Calculated properties

Compound	Symmetry	Case	Functional	Remark	Result
pristine Si$_{0.5}$Ge$_{0.5}$(100) with buckled dimers in a p(2×2) arrangement	-	O atom (bonded to H and O) of intact adsorbed H2O2, surface concentration Γ = 0.82 nm⁻²	PBEsol ΔSCF on r²SCAN+rVV10 geometries	one random arrangement of the alloy; at best metastable, as a reacted form is lower; less sure, as electrons probably drifted into a level that the hole pulls down	core-level O 1s binding energy (from the vacuum level of the adsorbate-free surface, calibrated to one measured line) 537.04 eV
alpha-aluminium oxide	R$\bar{3}$c	pair made of Hf at the Al position and Si at the Al position, charge +1, spin 1/2, about C3 symmetry, nucleus: Al with 6 O at 1.83 to 2.05 Å, 3.37 Å from the atom with the most spin, mean of 3 alike	PBEsol on HSE06 geometries	this charge is never the stable one	quadrupole coupling eQVzz/h of ²⁷Al 3.73 MHz; net spin on the atom (in its Voronoi cell) 0.002 electrons
hafnium zirconate	Pc	Au at the Hf position, polar orthorhombic phase, Hf and Zr in alternate (001) planes, charge 0, spin 1/2, about C1 symmetry, nucleus: Zr with 7 O at 2.02 to 2.26 Å, 2.13 Å from the atom with the most spin	DD-PBE0 on HSE06 geometries	hardly checked against measurements for such a metal; the isotropic part is numerically unsure by about 3 MHz; the isotropic part lacks core polarization	isotropic ⁹¹Zr hyperfine coupling a 6.50 MHz
amorphous indium gallium oxide with an atomic In:Ga ratio of 1:2	-	O atom (bonded to 1 In and 2 Ga; 3.17 Å from the defect) at interstitial H (charge -1; as a hydroxyl; nearest metals Ga at 2.5 Å, Ga at 2.6 Å, In at 2.6 Å, Ga at 2.8 Å and In at 2.8 Å)	HSE06 on r²SCAN geometries	such values missed their lab check; a learned potential made the glass; metals trap two of the electrons, and in HSE06 such forms are almost never as stable as charge +1; includes a lasting rearrangement of the glass	quadrupole coupling C_Q of ¹⁷O 5.68 MHz
amorphous gallium zinc oxide with an atomic Ga:Zn ratio of 5:1	-	Ga atom (with a share of the trapped electrons; neighbours O at 1.92, 1.93 and 1.96 Å; nearest metal Ga at 2.39 Å; 3.39 Å from the defect) at interstitial H (charge -1; as a hydroxyl; nearest metals Ga at 2.5 Å, Ga at 2.5 Å, Ga at 2.5 Å, Zn at 2.6 Å and Ga at 3.2 Å)	r2SCAN	a learned potential made the glass; metals trap two of the electrons	gain of s electrons in the atom's sphere (relative to the same atom without the defect) 0.14
amorphous indium gallium zinc oxide (In:Ga:Zn = 5:1:6 in atomic ratio) with interstitial hydrogen	-	162-atom cell, configuration 6, Fermi energy at the conduction band edge, ½H$_2$ reference	HSE06	a learned potential made the glass; the activation energy is too high, to judge by measurements	lowest formation energy plus long-range migration barrier (charge +1) -0.04 eV
carbon	Fd$\bar{3}$m	pair made of substitutional B and substitutional O, charge -2, spin 1/2, about C1 symmetry, nucleus: C with 4 C at 1.53 to 1.55 Å, 2.33 Å from the atom with the most spin, the lower in isotropic coupling's size of 2 such	HSE06	-	isotropic ¹³C hyperfine coupling a 41.5 MHz; axial ¹³C hyperfine coupling b (A∥ = a + 2b) 3.40 MHz; net spin on the atom (in its Voronoi cell) 0.032 electrons; net s spin on the atom (in its PAW sphere) 0.006 electrons; net p spin on the atom (in its PAW sphere) 0.016 electrons
clean Ir(111) single-crystal surface	-	ordered monolayer of the amine C10H6F17N (R-NH2 → RNH2*, R = 1H,1H,2H,2H-perfluorodecyl), 2.62 × 10¹⁴ molecules/cm², 1 per cell	rev-vdW-DF2	-	number of gauche bonds in the tails 0 per cell; mean number of bonds to the surface 1 per molecule; bond length from the molecule's N to the surface's Ir 2.18 Å